Task: estimate the hybrid DFT (HSE06) result for the (110) ScMg4Ca3 surface (P4/mmm) (8.0 Å slab).
Answer: calculated band-gap energy 0.00 eV

Task: estimate the HSEsol result for Fe replacing Cr in MnCrO4 (Cmcm) (1-in-6 replacement) (remark: not the ground state; doubtful: the cell's symmetry or starting geometry may have kept it from a lower structure).
Answer: calculated widest DOS gap near the Fermi level E_F 1.336 eV and calculated gap between the highest occupied and lowest unoccupied levels 1.336 eV

Task: estimate the DFT (LDA) result for a (100) slab of Rh8V (~8 Å slab cut parallel to {110} of the cubic parent structure, with Co occupying the outermost Rh sites) (remark: doubtful).
Answer: net spin moment 0.69 μB per atom

Task: estimate the DFT (r2SCAN) result for neutral Se on the Na site (site 2 of 2) in BeNa2GeSe4 (I-4) (32-atom supercell) (remark: doubtful).
Answer: total spin moment per cell 1 μB and largest local magnetic moment (spin contribution) 0.428 μB

Task: estimate the DFT (PBEsol) result for As replacing Cu in stannite-type SnHgCu2S4 (1-in-8 replacement).
Answer: ΔE_sub 2.27 eV

Task: estimate the DFT (PBEsol) result for PtZrSnSTe4Se (Cm).
Answer: theoretical density 7.301 g/cm3, mean distance to the closest neighbouring atom 2.647 Å, a 19.56 Å, lattice constant b 3.896 Å, cell length c 6.129 Å and interaxial angle β in the conventional cell 91.70 degrees

Q: What does PBEsol+D3(BJ) give for Cl replacing S (5-fold site) in AuLaS2 (Pbcm) (1-in-16 replacement) (remark: doubtful: it includes the strain energy of another functional's geometry)?
A: The ΔE_sub is 0.27 eV.

Task: estimate the DFT (PBEsol) result for Mn replacing Pt in delafossite CoPtO2 (1-in-7 replacement).
Answer: electronic DOS in a window of about ±0.4 eV centered on the Fermi energy 0.311 states/eV per atom, spin polarization P close to the Fermi level -0.20 %, total spin moment per cell 4.013 μB and largest local magnetic moment (spin contribution) 3.553 μB

Task: estimate the DFT (PBEsol) result for a neutral Zn vacancy defect in Ga5ZnY (P4/mmm) (28-atom supercell).
Answer: electronic DOS in a window of about ±0.4 eV centered on the Fermi energy 0.350 states/eV per atom

Q: What does SevenNet-l3i5 (machine-learned potential) give for Na replacing Mg (site 2 of 4) in Cd4Mg4Se5Te3 (Pm) (1-in-8 replacement)?
A: The ΔE_sub is 0.78 eV.

Q: What does HSEsol give for Al6Cu4CaSr (P6/mmm) (remark: doubtful: it includes the strain energy of another functional's geometry)?
A: The ΔH_mix relative to SrCu2Al3 (P6/mmm) and CaCu2Al3 (P6/mmm) is 1.805 meV/atom.

Task: estimate the hybrid DFT (HSE06) result for Ni substituting for Ru in YRuP (P-62m) (1 in 9).
Answer: electronic DOS in a window of about ±0.4 eV centered on the Fermi energy 0.223 states/eV per atom